Calculated properties

Crystal	Space group	Case	Functional	Remark	Result
amorphous In-Ga oxide (In:Ga = 3:1)	-	O atom (bonded to 3 In; 3.87 Å from the defect) at interstitial H (charge +1; as a hydroxyl; nearest metals In at 2.5 Å, In at 2.6 Å, In at 2.8 Å, In at 2.9 Å and In at 2.9 Å)	HSE06 on r²SCAN geometries	such values missed their lab check; a learned potential made the glass	quadrupole coupling C_Q of ¹⁷O 6.30 MHz
gaseous MoCl2(NMe2)	-	name: dichloro(dimethylamido)molybdenum	binary-encounter-Bethe (BEB) theory on Hartree-Fock orbitals with an ωB97M-V threshold	not checked against measurements; Hartree-Fock's electronic state may differ from DFT's	peak total electron-impact ionization cross section 17.9 Å²; electron energy at the peak of the ionization cross section 74 eV
a-Si$_{3}$N$_{4}$ with 4.3 NH$_{2}$/nm² and 4.3 NH/nm²	-	reaction Mo(cht)(CO)3 → Mo(cht)(CO)2* + CO (Mo(cht)(CO)3 = tricarbonyl(cycloheptatriene)molybdenum), surface cell area 1.16 nm², p = 10 Pa	transition-state theory on ωB97M-V//r²SCAN+rVV10	not checked against measurements; its edge-sharing tetrahedra may be unusually reactive; one patch of a glass that a learned potential made; the slab has a lower form	Arrhenius activation energy of desorption of the gaseous product (250 °C) 0.09 eV; log10 of the rate constant of desorption of the gaseous product in s⁻¹ (250 °C) 12.8
cubic calcium difluoride	Fm$\bar{3}$m, cubic	P$_{\mathrm{F}}$ center, chemical potentials referenced to the elemental phases	DFT-HSE06	not checked against measurements	formation energy with Fermi level in mid gap 10.07 eV; most stable charge with Fermi level in mid gap 1 e; formation energy with Fermi level at valence band top (charge +4) -7.22 eV; formation energy with Fermi level at valence band top (charge +2) 0.71 eV; formation energy with Fermi level at valence band top (charge +1) 5.35 eV; formation energy with Fermi level at valence band top (charge 0) 10.61 eV
a-Ga-Zn-O (cation ratio Ga:Zn = 5:1)	-	O atom (bonded to 2 Ga and 1 Zn; 2.77 Å from the defect) at an O vacancy holding one H (charge -1; as H on metal; the missing O was bonded to 3 Ga; nearest metals Ga at 1.3 Å, Ga at 2.0 Å, Ga at 2.4 Å, Ga at 3.0 Å and Ga at 3.5 Å)	DFT-r2SCAN	such values missed their lab check; a learned potential made the glass; metals trap two of the electrons, and in HSE06 such forms are almost never as stable as charge +1	quadrupole coupling C_Q of ¹⁷O -4.88 MHz; field-gradient asymmetry η 0.81
Ti-site-substituted SrTiO$_{3}$ in the perovskite structure (1 Zr per 4 f.u.)	-	(001)-oriented film under -2% epitaxial strain, P4 symmetry, pseudocubic axes a ≤ b, monodomain at 0 K and fixed strain	r²SCAN+rVV10 with PBEsol's Born charges and ε∞	this method missed its lab check; for one orientation of the dopants; the cell is polar, so this may be a frozen ferroelectric's response; r2SCAN+rVV10 missed a lab check of how strain shifts anatase's soft mode; omits the quantum motion that keeps real SrTiO3 non-polar	polarization induced by 1 MV/cm (normal to the film, in the softer sense) 3.66 μC/cm²; energy density stored at 1 MV/cm (normal to the film, in the softer sense) 1.85 J/cm³
single Co adatom on 4H-SiC(0001), with one H on each top Si atom	-	-	transition-state theory on rev-vdW-DF2	the same calculation in r2SCAN+rVV10 missed its lab check on barriers; the prefactor is assumed, and may be tenfold off	rate per path of hopping in the easiest direction (25 °C) 55 s⁻¹; rate per path of hopping in the easiest direction (100 °C) 11000 s⁻¹; rate per path of hopping in the easiest direction (250 °C) 5.5e+06 s⁻¹; rate per path of hopping in the easiest direction (400 °C) 1.8e+08 s⁻¹
P42/nmc-phase HfO$_{2}$ with 6.25% Gd and 3.12% Si cation substitution, compensated by vacancies on 1.56% of the O sites	-	zero external stress, random alloy modelled by one Hf$_{29}$Gd$_{2}$SiO$_{63}$ SQS	DFT-PBEsol	not checked against measurements; the tetragonal cell is distorted, and is tetragonal only on average	shortest edge of the pseudocubic cell 5.073 Å; middle edge of the pseudocubic cell 5.106 Å; longest edge of the pseudocubic cell 5.157 Å
m-hafnium(IV) oxide	-	Mo$_{\mathrm{i}}$ center, μ$_{tot}$(q = +2) = 2 μB, μ$_{tot}$(q = +1) = 1 μB, q = +1 in a metastable atomic configuration	HISS + one-dimensional multiphonon theory with HSE06 coupling	other routes probably dominate; depends on where the coupling is taken; such values missed their lab check badly, and real capture can be far faster	direct multiphonon capture cross-section at 300 K (electron capture at charge +2) 2.4e-21 cm²
gas-phase dissociative electron attachment e⁻ + ZnEt2(PMe3) → ZnEt(PMe3) + C2H5⁻	-	-	B2GP-PLYP-D3(BJ)//ωB97X-D3(BJ)	not checked against measurements	thermochemical threshold energy at 0 K 3.14 eV
amorphous In-Ga-Zn-O (In:Ga:Zn = 1:3:2)	-	O atom (of a hydroxyl; neighbours Ga at 1.88 Å (which has 4 O), Zn at 1.97 Å (4 O), Zn at 2.39 Å (5 O); H at 0.981 Å; 0.98 Å from the defect) at interstitial H (charge +1; as a hydroxyl; nearest metals Ga at 2.3 Å, Zn at 2.4 Å, Zn at 2.7 Å, Zn at 2.7 Å and Ga at 3.2 Å), 1 eV smearing, energy calibration from the experimental ZnO peak position	r²SCAN with half a core hole	such values missed their lab check; a learned potential made the glass	onset of the O K-edge absorption (where the cross-section reaches 0.25 Mb) 534.55 eV; centroid of the O K-edge absorption (over 528 to 548 eV) 540.36 eV; peak energy of the O K-edge absorption (1st of 2 peaks) 539.1 eV; peak energy of the O K-edge absorption (2nd of 2 peaks) 543.5 eV
hydrogenated amorphous silicon carbonitride (SiCN:H) with 39% H (modelled as Si36N22C28H54)	-	reaction Si-N + H2 → Si-H + H-N of one molecule with one Si-N bond, at one 1.77 Å bond picked as typical, with the attacked Si bonded to 1 N and 3 C, and the leaving N to 3 Si at angles of 113° and 119° to the bond, with the molecule beside it, before it reacts	r²SCAN+rVV10	the glass is a bond-switching model	Bader charge of the attacked Si 2.87 e; Bader charge of the leaving N -2.33 e; Bader charge of the molecule's attacking H -0.01 e; Bader charge of the transferred H 0.00 e
isolated neutral Cs–Cs diatomic system	-	lowest-energy electronic solution found	scalar-relativistic r²SCAN	-	highest occupied orbital energy (1.4 Å apart) -2.50 eV; highest occupied orbital energy (1.5 Å apart) -2.84 eV; highest occupied orbital energy (1.6 Å apart) -2.86 eV; highest occupied orbital energy (1.8 Å apart) -3.01 eV; highest occupied orbital energy (2 Å apart) -2.72 eV; highest occupied orbital energy (2.2 Å apart) -2.56 eV
c-elemental silicon	-	nearest-neighbor Pt$_{\mathrm{Si}}$–As$_{\mathrm{Si}}$ pair, charge -1, spin 1, about C3v symmetry, nucleus: Si with 4 Si at 2.36 Å, 5.93 Å from the atom with the most spin, mean of 6 alike	PBEsol on HSE06 geometries	the ground state is unsure; sensitive to the k-mesh	net spin on the atom (in its Voronoi cell) 0.027 electrons
Mo(CH3NCH2) adsorbed on Si-terminated Mo5Si3(110)	-	-	r²SCAN+rVV10//rev-vdW-DF2	the same calculation in rev-vdW-DF2 missed its lab check	formation energy (against Mo(s), CH4(g), NH3(g) and H2(g)) 2.66 eV
hexagonal tantalum(III) nitride	P$\bar{6}$m2, hexagonal	bound B–vacancy pair, with the vacancy on the N site,, B coordinated by 6 Ta, vacancy formation energy included, B from B$_{2}$H$_{6}$ releasing H$_{2}$, removed N referenced to elemental N	PBEsol on rescaled r²SCAN geometries	not checked against measurements	solution energy (without zero-point energy) 3.12 eV; solution energy (with zero-point energy from r2SCAN) 2.82 eV
orthorhombic AlCu$_{3}$	Pmmn, orthorhombic	Cl$_{\mathrm{Cu}}$ center, 4e Wyckoff site of Cu, a shorter than b	PBEsol + defect scattering theory	not checked against measurements	residual resistivity in the dilute limit (averaged over directions) 15.5 μΩ cm per at.%
Xe–Tl pair (neutral atoms, isolated)	-	lowest electronic state found, head-on collision, vs. center-of-mass energy	scalar-relativistic ωB97M-V	not checked against measurements; lacks spin-orbit coupling, which matters here	distance of closest approach (at 1 eV) 2.682 Å; distance of closest approach (at 3 eV) 2.363 Å; distance of closest approach (at 10 eV) 1.992 Å; distance of closest approach (at 30 eV) 1.660 Å; distance of closest approach (at 100 eV) 1.325 Å
16.7 cation% In-doped layered hexagonal AlN (buckling suppressed, dopants filling complete columns parallel to c)	-	Al$_{40}$In$_{8}$N$_{48}$ cell at its equilibrium lattice parameters	r²SCAN+rVV10	not checked against measurements	energy relative to the wurtzite phase 329.1 meV per formula unit
a-Al$_{2}$O$_{3}$-coated a-In$_{3}$GaZn$_{2}$O$_{8}$	-	Al atom (bonded to 5 O at 1.79 to 1.94 Å; 2.3 Å from the defect's centre; 5.5 Å into the amorphous Al2O3 from the interface) at an O vacancy (charge 0; 4.2 Å into the amorphous Al2O3 from the interface) in a stack	PBEsol ΔSCF on HSE06 geometries	atoms' shifts narrowly missed their lab check; one small model of the interface; the frozen core made Al's shifts 12% off in test molecules	core-level Al 2p binding-energy shift (relative to the mean line inside the amorphous Al2O3 without the defect) -0.02 eV; initial-state part of the Al 2p shift (relative to the mean line inside the amorphous Al2O3 without the defect) 0.14 eV; final-state (screening) part of the Al 2p shift (relative to the mean line inside the amorphous Al2O3 without the defect) -0.16 eV
amorphous Al2O3 with 7.2 OH per nm²	-	reaction O-[C4H12NSi]* + WCl5 → O-WCl4* + [C4H12NSi]Cl at a full inhibitor layer of bis(dimethylamino)dimethylsilane (bound by SiMe2(NMe2)2 + H* → SiC4H12N* + C2H7N; 1.8 per nm²), less one molecule per cell,, 1.11 nm² cell, gas at 10 Pa	transition-state theory on r²SCAN+rVV10	not checked against measurements; an unconfirmed saddle; one patch of a glass that a learned potential made; other bonds change too; the slab has a lower form; with estimated vibrations	log10 of the net rate per site in s⁻¹, ignoring competing reactions (250 °C) 3.1; log10 of the net rate per site in s⁻¹, ignoring competing reactions (400 °C) 3.9; log10 of the net rate per site in s⁻¹, ignoring competing reactions (550 °C) 3.4
substitutional nitrogen impurity (N_O) in amorphous In-Ga-Zn-O of composition In:Ga:Zn = 2:2:1	-	on the site of the oxygen atom that had bonds of 1.84, 2.02 and 2.09 Å to Ga, Zn and In, E$_{F}$ at the bottom of the conduction band, with respect to ½N$_{2}$ and ½O$_{2}$	DFT-HSE06	a learned potential made the glass; not checked against measurements, and a related check on crystals missed; a single hole may be bound too weakly; one site in one model	formation energy (charge 0) 4.56 eV
substitutional nitrogen impurity (N_O) in amorphous In-Ga-Zn-O of composition In:Ga:Zn = 1:1:2	-	site mean	DFT-HSE06	a learned potential made the glass; not checked against measurements, and a related check on crystals missed; a single hole may be bound too weakly	transition level below conduction band (+1/0) 1.07 eV; transition level below conduction band (0/-1) 1.03 eV; transition level above valence band (+1/0) 1.43 eV; transition level above valence band (0/-1) 1.46 eV
Cu$_{2}$Mg Laves phase	-	-	DFT-PBEsol	not checked against measurements	ballistic conductance per area (across the (001) plane) 0.910 ×10¹⁵ S/m²; ballistic conductance per area (across the (110) plane) 0.949 ×10¹⁵ S/m²; ballistic conductance per area (across the (111) plane) 0.893 ×10¹⁵ S/m²; ballistic conductance per area (mean over all planes) 0.927 ×10¹⁵ S/m²
Al on Ga's site with added F near the interface of amorphous Al2O3 on amorphous InGaZnO4	-	0.4 Å into the amorphous InGaZnO4 from interface 1	DFT-r2SCAN	one site in one model; includes a wider rearrangement of the stack; not checked against measurements	passivation reaction energy (negative if exothermic) exchanging atoms with F2 molecules (Fermi level at mid-gap of amorphous InGaZnO4) -2.00 eV; passivation reaction energy (negative if exothermic) from HF, releasing 1/2 H2 (Fermi level at mid-gap of amorphous InGaZnO4) 0.82 eV
the third transition state in the aqueous cleavage of the Si-Si bond of SiH2(OH)-Si(SiH3)3 (a cluster model of silicon) by F⁻	-	3 further explicit waters, etchant at 1 mol/L, associative path; at this point: H transfer	B3LYP-D4/C-PCM	-	Si-Si distance (bond to the leaving group) 4.091 Å; magnitude of the imaginary frequency 1314 cm-1
isolated slab with 6 metal-atom layers built from bulk ferroelectric Pca21 Hf$_{0.5}$Zr$_{0.5}$O$_{2}$ in the (010) orientation	-	4 H$_{2}$O adsorbed for every 27 Å² of each face, alternately stacked Hf and Zr planes, polar direction parallel to c	r²SCAN+rVV10	the same calculation in HSE06 missed its lab check; some molecules are loosely bound and turn easily; sensitive to the arrangement of H; the k-mesh can miss a band edge	ionisation energy (from the bulk band edge, mean of both faces) 7.78 eV
orthorhombic iridium monosilicide	Pnma, orthorhombic	free-standing wire, 0.74 nm across and running along [010],, 10-atom Ir$_{5}$Si$_{5}$ repeat unit	DFT-r2SCAN	not checked against measurements; magnetic here, unlike the bulk, perhaps spuriously	excess energy over the bulk crystal (0 K) 1.252 eV/atom; excess energy per nominal surface area (0 K) 2.63 J/m²
CH$_{2}$OH(a) → CH$_{2}$(a) + OH(a) on the ruthenium (10$\bar{1}$5) surface	-	-	r²SCAN+rVV10//rev-vdW-DF2	the same calculation in rev-vdW-DF2 missed its lab check	activation barrier from the adsorbed reactant 0.58 eV
gas-phase reaction ZrCl$_{4}$ + N$_{2}$H$_{4}$ → Zr(NH$_{2}$NH)Cl$_{3}$ + HCl	-	-	PW6B95-D3(BJ)//ωB97X-D3(BJ)	the same calculation in ωB97M-V missed its lab check on transition metals' reaction enthalpies	reaction enthalpy at 298 K 18.4 kJ/mol
elementary step RhCl(PF3)2* + B* → Rh(PF3)2* + BCl* on Rh(211)	-	-	harmonic transition-state theory on RPBE//rev-vdW-DF2	the barrier may be far too high, as the path may not begin at the reactant's lowest pose; the path may not begin at the reactant's pose	log10 of the backward rate constant in s⁻¹ (300 °C, per site at unit coverages) -2.1
InGaZnO4	P2/m	Al on Ga's site next to interstitial F, Ga and Zn ordered in rows, charge 0, spin 1/2, about C1 symmetry, nucleus: Ga with 5 O at 1.87 to 2.14 Å, 3.44 Å from the atom with the most spin	r²SCAN on HSE06 geometries	-	quadrupole coupling eQVzz/h of ⁶⁹Ga 6.23 MHz; net spin on the atom (in its Voronoi cell) -0.001 electrons